Task: estimate the GGA-PBE result for alpha-gallium oxide.
Answer: mass density 6.160 g/cm^3, average nearest-neighbor distance ⟨dNN⟩ 1.955 Å, lattice parameter a 5.066 Å, lattice constant c 13.64 Å and mean Ga-site bond distance (CN = 6) 2.031 Å
Experiment gives Ga2O3 (R-3c) a density of 6.44 g/cm³ (α, X-ray density) and a = 4.983, c = 13.423 Å (α, corundum).

Task: estimate the HSEsol result for a nanosheet of MoSSe.
Answer: calculated band gap Eg 2.11 eV

Q: What does GGA-PBEsol give for Ti2O3 (titanium(III) oxide) (space group R3m)?
A: The mass density is 4.449 g/cm^3, the average nearest-neighbor distance ⟨dNN⟩ is 1.967 Å, the lattice parameter a is 3.229 Å, the lattice constant c is 17.83 Å and the mean radius of the first coordination shell around the titanium site is 2.018 Å.
In experiments on Ti2O3 (R-3c), the density is 4.486 g/cm³ (298 K).

Q: What does GGA-PBEsol give for Co2PdNi (space group R-3m) (ε_biax = -3% in the (0001) plane)?
A: The ε⊥ (normal to the (0001) plane) is 2.052 %.

Task: estimate the HSE06@PBE result for K2Pb2Si2O7 (space group P-3).
Answer: calculated direct gap Eg,dir 4.422 eV

Task: estimate the HSEsol result for a nanosheet of SiSe2 (silicon diselenide).
Answer: calculated band gap Eg 1.10 eV

Task: estimate the PBE+D3(BJ) result for Cd2I3Cl (space group R-3m).
Answer: formation energy -0.93 eV per atom

Task: estimate the GGA-PBEsol result for SrH4As2O8 (space group P-1) (cell parameters taken from CaH4As2O8).
Answer: calculated band gap Eg 3.87 eV